DFT results

formula & symmetry & method & result \\
\hline
ordered In$_{0.5}$Al$_{2.5}$PBi$_{2}$ & No. 8 & HSE06 & calculated E$_{gap}$ 0.0 eV \\
InLaSeTe & No. 160 & PBEsol & lowest zone-centre optic mode frequency (negative when imaginary) 53.25 1/cm; average high-frequency dielectric constant 10.47; directionally averaged long-wavelength refractive index 3.236 \\
BaO$_{8}$P$_{2}$Sc & No. 164 & MACE-MPA-0 (machine-learned potential) & formation energy per atom -2.9 eV per atom \\
copper(II) tantalate & No. 136 & r2SCAN & volume per atom 11 Å^3/atom \\